{"compound": "H2O2 on fluorinated bixbyite Y2O3(111) (3.1 bridging F/nm²)", "system": "coverage 0.52 per nm², intact", "method": "r2SCAN+rVV10", "remark": "at best metastable, as a reacted form is lower in r2SCAN+rVV10", "shortest adsorbate–surface O–Y distance [Å]": 2.43, "min. d(H···F), H-bond with the adsorbed molecule's O-H as the donor [Å]": 1.65, "largest change in O–H bond distance upon adsorption [Å]": 0.045, "largest change in O-O bond length on adsorption [Å]": 0.010}